DFT results

| Compound | Space group | Method | Result |
|---|---|---|---|
| V4O3F9 | P1, triclinic | r²SCAN+U | avg. Bader charge (V) 2.26 e; avg. Bader charge (O) -0.88 e; avg. Bader charge (F) -0.71 e |
| GaIBr | P1, triclinic | r²SCAN+rVV10 | avg. Bader charge (Ga) 0.87 e; avg. Bader charge (I) -0.36 e; avg. Bader charge (Br) -0.51 e |
| Tl2Co3AcF12 | R-3 | r²SCAN+U | avg. Bader charge (Tl) 0.91 e; avg. Bader charge (Co) 1.71 e; avg. Bader charge (Ac) 2.50 e; avg. Bader charge (F) -0.79 e |
| Sr3SnSe4 | Pmm2 | r²SCAN+rVV10 | avg. Bader charge (Sr) 1.50 e; avg. Bader charge (Sn) 0.90 e; avg. Bader charge (Se) -1.35 e |
| CoAu2Sn6 | P21/c, monoclinic | r²SCAN | avg. Bader charge (Co) -0.32 e; avg. Bader charge (Au) -0.86 e; avg. Bader charge (Sn) 0.34 e |
| Hf4AgIn5 | P4/mmm | r²SCAN | avg. Bader charge (Hf) 0.79 e; avg. Bader charge (Ag) -0.28 e; avg. Bader charge (In) -0.58 e |
| CaAu2Zn4 | P42/mnm, tetragonal | r²SCAN | avg. Bader charge (Ca) 1.45 e; avg. Bader charge (Au) -1.18 e; avg. Bader charge (Zn) 0.23 e |
| YCrFe11 | Imm2, orthorhombic | r²SCAN | avg. Bader charge (Y) 1.67 e; avg. Bader charge (Cr) 0.51 e; avg. Bader charge (Fe) -0.20 e |
| Cr2SnTeO8 | Cmmm, orthorhombic | r²SCAN+U | avg. Bader charge (Cr) 1.94 e; avg. Bader charge (Sn) 2.61 e; avg. Bader charge (Te) 3.46 e; avg. Bader charge (O) -1.25 e |
| LaMoO4 | I41/a | r²SCAN+U | avg. Bader charge (La) 2.25 e; avg. Bader charge (Mo) 2.54 e; avg. Bader charge (O) -1.20 e |
| Sc2Pd2Ga3 | C2/m, monoclinic | r²SCAN | avg. Bader charge (Sc) 1.58 e; avg. Bader charge (Pd) -1.32 e; avg. Bader charge (Ga) -0.17 e |
| Pt3InSb2 | Cmcm, orthorhombic | r²SCAN | avg. Bader charge (Pt) -0.78 e; avg. Bader charge (In) 0.89 e; avg. Bader charge (Sb) 0.72 e |